formula, case, theory, shortest bond from adsorbate O to surface Ir [Å], C-H bond length within the adsorbate [Å], C-O bond length within the adsorbate [Å], O-H bond length within the adsorbate [Å]
CH₃OH adsorbed on the Ir(211) surface precovered with 1.8 × 10^14 CH₂CHCH₂/cm², surface cell area 1.09 nm², rev-vdW-DF2, 2.27, 1.10, 1.45, 0.99